First-principles data

compound; space group; system; functional; result; experiment
monoclinic AlAsIn2N2; Cm, no. 8; -; PBEsol; N(E) within ~0.2 eV of EF 0.183 states/eV per atom; -
orthorhombic NpPt; Cmcm, no. 63; +3% biaxial strain in the (001) plane, other dimensions held; LDA; "N(E) within ~0.2 eV of EF 4.343 states/eV per atom; mean Fermi speed 0.901 10⁵ m/s; spin polarization near the Fermi level 85.48 %; largest atomic spin magnetic moment 3.458 μ_B"; -
NiAs-type CrS; P6_3/mmc, no. 194; on the lattice of NbS; r²SCAN; "N(E) within ~0.2 eV of EF 0.499 states/eV per atom; mean Fermi speed 3.202 10⁵ m/s; spin polarization near the Fermi level 38.94 %; largest atomic spin magnetic moment 3.436 μ_B"; unstrained CrS (C2/c): ordered moment 3.4 μB (for Cr, 77 K)
Lu6In2O; Fm-3m; +2% biaxial strain in the (001) plane; r2SCAN-L; N(E) within ~0.2 eV of EF 0.935 states/eV per atom; -